First-principles data

Within optB88-vdW, a sheet of ZnTiSb2 in R3m (4 layers) (remark: doubtful) is found to have an ionisation energy of 4.55 eV.
The (100) surface of InGaSb2 in Pmn21 (8.9 Å film) was studied in DFT (PBE), where its ionisation energy equals 4.55 eV.
Within PW91, the (001) surface plane of rocksalt magnesium oxide (8.4 Å thick layer) is found to have an ionisation energy of 5.24 eV. Experiment gives MgO (Fm-3m) an ionisation energy of 9.1 eV (UPS).
A (110) film of CdGeAs2 (about 8 Å thick (on the ordered crystal's own axes), with N for the outermost As) was studied in PBE+D3, where its ionisation energy equals 4.81 eV.